In2S [P-3m1]; DFT-LDA; electronic density of states near the Fermi level (within about 0.2 eV) 0.308 states/eV per atom; ⟨v_F⟩ 8.963 10⁵ m/s